DFT results

the vapor-phase conversion of RhCl(CO)2 into RhH(OH)Cl(CO)2 via H2O oxidative addition was studied in transition-state theory with Eckart tunneling on PW6B95-D3(BJ)//ωB97X-D3(BJ) (remark: the same calculation in ωB97M-V missed its lab check on rates; may be far slower at low pressure), where its log₁₀[k_∞(100 °C)/(cm³ molec⁻¹ s⁻¹)] equals -24.7, its log₁₀[k_∞(200 °C)/(cm³ molec⁻¹ s⁻¹)] equals -22.4, its log₁₀[k_∞(300 °C)/(cm³ molec⁻¹ s⁻¹)] equals -20.8 and its log₁₀[k_∞(400 °C)/(cm³ molec⁻¹ s⁻¹)] equals -19.7. Within transition-state theory with Eckart tunneling on r2SCAN-D4//ωB97X-D3(BJ), the gas-phase reaction Hf(CH3O)(MeCp)2(CH3) + cyclo[NHSiH2NHSiH2] → Hf(NHSiH2NHSiH2CH3)(CH3O)(MeCp)2 (second reactant: a molecular model of a silazane ring of two Si; surface modeled: silicon nitride) (remark: not checked against measurements; a structure keeps a stray imaginary mode) is found to have a log₁₀[k_∞(100 °C)/(cm³ molec⁻¹ s⁻¹)] of -26.7, a log₁₀[k_∞(200 °C)/(cm³ molec⁻¹ s⁻¹)] of -24.6, a log₁₀[k_∞(300 °C)/(cm³ molec⁻¹ s⁻¹)] of -23.2 and a log₁₀[k_∞(400 °C)/(cm³ molec⁻¹ s⁻¹)] of -22.2. Within transition-state theory with Eckart tunneling on PBE0-D3(BJ)//ωB97X-D3(BJ), the gas-phase reaction Si(CH3)3(NHSi(CH3)3) + Si(OH)2(OSiH3)2 → Si(CH3)3(OSi(OH)(OSiH3)2) + Si(CH3)3(NH2) (second reactant: a molecular model of a geminal silanol; surface modeled: silica) (remark: not checked against measurements) is found to have a log₁₀[k_∞(100 °C)/(cm³ molec⁻¹ s⁻¹)] of -25.8, a log₁₀[k_∞(200 °C)/(cm³ molec⁻¹ s⁻¹)] of -24.2, a log₁₀[k_∞(300 °C)/(cm³ molec⁻¹ s⁻¹)] of -23.2 and a log₁₀[k_∞(400 °C)/(cm³ molec⁻¹ s⁻¹)] of -22.5. the gas-phase reaction MoF6 + cyclo[NHSiH2NHSiH2] → Mo(cyclo[NSiH2NHSiH2])F5 + HF (second reactant: a molecular model of a silazane ring of two Si; surface modeled: silicon nitride) was studied in transition-state theory with Eckart tunneling on PW6B95-D3(BJ)//ωB97X-D3(BJ) (remark: not checked against measurements; a structure keeps a stray imaginary mode), where its log₁₀[k_∞(100 °C)/(cm³ molec⁻¹ s⁻¹)] equals -23.1, its log₁₀[k_∞(200 °C)/(cm³ molec⁻¹ s⁻¹)] equals -21.3, its log₁₀[k_∞(300 °C)/(cm³ molec⁻¹ s⁻¹)] equals -20.1 and its log₁₀[k_∞(400 °C)/(cm³ molec⁻¹ s⁻¹)] equals -19.3. the gas-phase reaction HfCl4 + C6H5OH → Hf(OC6H5)Cl3 + HCl (second reactant: a molecular model of a phenolic hydroxyl; surface modeled: an oxidised carbon mask, or a resist) was studied in transition-state theory with Eckart tunneling on r2SCAN-D4//ωB97X-D3(BJ) (remark: not checked against measurements), where its log₁₀[k_∞(100 °C)/(cm³ molec⁻¹ s⁻¹)] equals -14.8, its log₁₀[k_∞(200 °C)/(cm³ molec⁻¹ s⁻¹)] equals -14.7, its log₁₀[k_∞(300 °C)/(cm³ molec⁻¹ s⁻¹)] equals -14.6 and its log₁₀[k_∞(400 °C)/(cm³ molec⁻¹ s⁻¹)] equals -14.5. the gas-phase oxidative addition RhCp(CO) + CH4 → RhH(CH3)Cp(CO) was studied in transition-state theory with Eckart tunneling on CCSD(T)//ωB97X-D3(BJ) (remark: the same calculation in ωB97M-V missed its lab check on rates; overstated, as the saddle lies below the reactants; may be far slower at low pressure; its basis overbinds saddles with such heavy atoms, so the barrier is probably too low), where its log₁₀[k_∞(100 °C)/(cm³ molec⁻¹ s⁻¹)] equals -9.3, its log₁₀[k_∞(200 °C)/(cm³ molec⁻¹ s⁻¹)] equals -9.5, its log₁₀[k_∞(300 °C)/(cm³ molec⁻¹ s⁻¹)] equals -9.9 and its log₁₀[k_∞(400 °C)/(cm³ molec⁻¹ s⁻¹)] equals -10.3. the gas-phase reaction MoO2Br2 + SiH(OSiH3)3 → Mo(OSi(OSiH3)3)(OH)Br2 (second reactant: a molecular model of a hydride; surface modeled: silica) was studied in transition-state theory with Eckart tunneling on r2SCAN-D4//ωB97X-D3(BJ) (remark: not checked against measurements; needs a change of spin, so may be far slower), where its log10 k (k in cm³ molecule⁻¹ s⁻¹, 100 °C, singlet path, high-pressure limit) equals -37.4, its log10 k (k in cm³ molecule⁻¹ s⁻¹, 200 °C, singlet path, high-pressure limit) equals -32.9, its log10 k (k in cm³ molecule⁻¹ s⁻¹, 300 °C, singlet path, high-pressure limit) equals -30.0 and its log10 k (k in cm³ molecule⁻¹ s⁻¹, 400 °C, singlet path, high-pressure limit) equals -27.9. Within transition-state theory with Eckart tunneling on CCSD(T)//ωB97X-D3(BJ), the gas-phase formation of RhI(CO)4 and H2 from RhH(CO)4 and HI by protonolysis (remark: the same calculation in ωB97M-V missed its lab check on rates; its basis overbinds saddles with such heavy atoms, so the barrier is probably too low) is found to have a log₁₀[k_∞(100 °C)/(cm³ molec⁻¹ s⁻¹)] of -29.4, a log₁₀[k_∞(200 °C)/(cm³ molec⁻¹ s⁻¹)] of -25.8, a log₁₀[k_∞(300 °C)/(cm³ molec⁻¹ s⁻¹)] of -23.5 and a log₁₀[k_∞(400 °C)/(cm³ molec⁻¹ s⁻¹)] of -21.8. Within transition-state theory with Eckart tunneling on PBE0-D3(BJ)//ωB97X-D3(BJ), the vapor-phase reaction of (acetylacetonato)(1,5-cyclooctadiene)rhodium with H2 yielding RhH2(acac)(cod) (acac: acetylacetonate, cod: 1,5-cyclooctadiene) (remark: the same calculation in ωB97M-V missed its lab check on rates; may be far slower at low pressure) is found to have a log₁₀[k_∞(100 °C)/(cm³ molec⁻¹ s⁻¹)] of -23.3, a log₁₀[k_∞(200 °C)/(cm³ molec⁻¹ s⁻¹)] of -20.9, a log₁₀[k_∞(300 °C)/(cm³ molec⁻¹ s⁻¹)] of -19.3 and a log₁₀[k_∞(400 °C)/(cm³ molec⁻¹ s⁻¹)] of -18.2. the gas-phase oxidative addition (OA) step [Ir(acac)(CO)2] + H2 → [IrH2(acac)(CO)2] (acac: acetylacetonate) was studied in transition-state theory with Eckart tunneling on r2SCAN-D4//ωB97X-D3(BJ) (remark: the same calculation in ωB97M-V missed its lab check on rates; may be far slower at low pressure), where its log₁₀[k_∞(100 °C)/(cm³ molec⁻¹ s⁻¹)] equals -25.5, its log₁₀[k_∞(200 °C)/(cm³ molec⁻¹ s⁻¹)] equals -22.5, its log₁₀[k_∞(300 °C)/(cm³ molec⁻¹ s⁻¹)] equals -20.5 and its log₁₀[k_∞(400 °C)/(cm³ molec⁻¹ s⁻¹)] equals -19.2. the gas-phase protolysis Ni(CH2CHCH2)2 + CH3OH → Ni(CH2CHCH2)(CH3O) + CH3CHCH2 was studied in transition-state theory with Eckart tunneling on r2SCAN-D4//ωB97X-D3(BJ) (remark: the same calculation in ωB97M-V missed its lab check on rates; part of the path wasn't followed, so the barrier may be higher), where its log₁₀[k_∞(100 °C)/(cm³ molec⁻¹ s⁻¹)] equals -18.9, its log₁₀[k_∞(200 °C)/(cm³ molec⁻¹ s⁻¹)] equals -17.8, its log₁₀[k_∞(300 °C)/(cm³ molec⁻¹ s⁻¹)] equals -17.1 and its log₁₀[k_∞(400 °C)/(cm³ molec⁻¹ s⁻¹)] equals -16.6. the gas-phase abstraction Ru(dmpd)2 + OH → Ru(CH3C(CH2)CHC(CH2)CH2)(dmpd) + H2O (dmpd: 2,4-dimethylpentadienyl) was studied in transition-state theory with Eckart tunneling on PBE0-D3(BJ)//ωB97X-D3(BJ) (remark: not checked against measurements; overstated, as the saddle lies below the reactants), where its log₁₀[k_∞(100 °C)/(cm³ molec⁻¹ s⁻¹)] equals -9.6, its log₁₀[k_∞(200 °C)/(cm³ molec⁻¹ s⁻¹)] equals -10.2, its log₁₀[k_∞(300 °C)/(cm³ molec⁻¹ s⁻¹)] equals -10.6 and its log₁₀[k_∞(400 °C)/(cm³ molec⁻¹ s⁻¹)] equals -10.8.